Simulation summary

Calculations on Sr2LaNi in P4mm (on the lattice of Ca2LaNi) with DFT (PBEsol) yield a product of resistivity and electron mean free path in the ab plane of 18.18 10⁻¹⁶ Ω m² and an out-of-plane (c-axis) ρλ product of 34.39 10⁻¹⁶ Ω m².
Calculations on AuAg2Sn in P4/mmm with N12 yield a product of resistivity and electron mean free path in the ab plane of 9.459 10⁻¹⁶ Ω m² and an out-of-plane (c-axis) ρλ product of 10.11 10⁻¹⁶ Ω m².
With DFT (r2SCAN), we obtain for HfIrAu2 in P4/mmm a product of resistivity and electron mean free path in the ab plane of 10.27 10⁻¹⁶ Ω m² and an out-of-plane (c-axis) ρλ product of 28.16 10⁻¹⁶ Ω m².
Calculations on Sc2Se in P-3m1 with DFT (r2SCAN) yield a product of resistivity and electron mean free path in the ab plane of 16.40 10⁻¹⁶ Ω m² and an out-of-plane (c-axis) ρλ product of 16.47 10⁻¹⁶ Ω m².
Calculations on TiAlSb in P4/nmm with DFT (PBEsol) yield a product of resistivity and electron mean free path in the ab plane of 9.546 10⁻¹⁶ Ω m², an out-of-plane (c-axis) ρλ product of 16.43 10⁻¹⁶ Ω m², a polycrystalline Poisson's ratio ν (Hill average) of 0.293, a polycrystalline longitudinal sound velocity of 5.272 km/s, a v_t (polycrystal) of 2.851 km/s and a θ_D from the mean sound velocity of 355.3 K.
Calculations on Au2InSn in I-4m2 (on the lattice of Au2PdSn) with DFT (r2SCAN) yield a product of resistivity and electron mean free path in the ab plane of 8.112 10⁻¹⁶ Ω m² and an out-of-plane (c-axis) ρλ product of 8.834 10⁻¹⁶ Ω m².
With DFT (r2SCAN), we obtain for HfScCu in P4/nmm (on the lattice of HfTiCu) (remark: doubtful: two programs disagree under PBEsol) a product of resistivity and electron mean free path in the ab plane of 14.42 10⁻¹⁶ Ω m² and an out-of-plane (c-axis) ρλ product of 31.03 10⁻¹⁶ Ω m².
With DFT (r2SCAN), we obtain for ScZrAuZn in P4mm a product of resistivity and electron mean free path in the ab plane of 12.27 10⁻¹⁶ Ω m² and an out-of-plane (c-axis) ρλ product of 15.81 10⁻¹⁶ Ω m².